First-principles data

crystal  system  method  remark  result
GaN in the NaCl (B1) structure containing 20.8% scandium on the metal sites  relaxed lattice parameters and positions (zero stress), one Ga38Sc10N48 SQS, no configurational averaging  HSE06 on r2SCAN+rVV10 geometries  the same calculation in r2SCAN+rVV10 missed its lab check  energy difference from the wurtzite phase, E − E_wurtzite 597.6 meV per formula unit
model SiOCH: methylated a-SiO2, 2.8 Si-CH3 nm⁻², 1.4 OH nm⁻²  reaction O-H* + Ru(EtCp)(dmpd) → O-Ru(EtCp)* + Hdmpd (Ru(EtCp)(dmpd) = (2,4-dimethylpentadienyl)(ethylcyclopentadienyl)ruthenium), 1.45 nm² supercell  optB88-vdW//r2SCAN+rVV10  r2SCAN+rVV10 missed its lab check on barriers; one patch of a glass that a learned potential made; the saddle may be that of another motion; the slab may have a lower form  ΔE‡ (from the adsorbed state) 1.31 eV; transition-state energy relative to the separated reactants 0.12 eV
SiH2F(a) → SiH2(a) + F(a) on the W(110) facet  -  rev-vdW-DF2  not checked against measurements  ΔE_rxn (species adsorbed separately) 0.27 eV
cyclo[C(CH2CH3)CH2CH2CH2CH] adsorbed on Co(0001)  -  rev-vdW-DF2  this method missed its lab check  chemisorption or physisorption energy (negative if bound) -1.12 eV; ΔE_form (ref. CH4(g) and H2(g)) 4.76 eV